Simulation summary

Compound	Symmetry	System	experiment	Theory	Remark	Result
Sr2NiMoO6	I4/m	N substituting for O (4-fold site), 16.7% N	-	r2SCAN	-	cell parameter a 5.459 Å; c 7.961 Å; doped-site bond distance d_avg, averaged over the 2 nearest neighbours 1.837 Å; relative change in volume per atom -2.405 %
NiAs-type CrTe	P63/mmc	(10-10) slab, 10.5 Å slab	-	r2SCAN	-	total magnetic moment per atom 1.99 μ_B/atom
Ti2Rh3Co3	P-4m2	-	-	PET-OMat-S (machine-learned potential)	-	single-crystal elastic constant C44 136.2 GPa; Poisson's ratio ν_H in the Hill approximation 0.279
Cs2NF	Imm2	-	-	r2SCAN	doubtful: it includes the strain energy of another functional's geometry	heat of formation -0.39 eV/atom
Hf3ZrSn4S16	P2/m	-	-	PBEsol	doubtful: the result may have an error that comes from the set-up or the analysis	effective mass of electrons 0.27 m0
SbBN2	P-3m1	V_{Sb}⁰, supercell size: 32 atoms, reference: pure elements	-	SCAN	doubtful: it includes the strain energy of another functional's geometry	defect formation energy 1.20 eV
YScN2	-	(100) surface slab, ≈8-Å-thick layer, film plane {110} in the underlying cubic frame	-	PBE	-	electron affinity χ 2.77 eV
hexagonal ZnTe	P63mc	(10-10) slab, 7.5 Å slab	ZnTe (phase not stated): ionisation energy 5.76 eV (photothreshold)	PBE	-	ionization potential 5.26 eV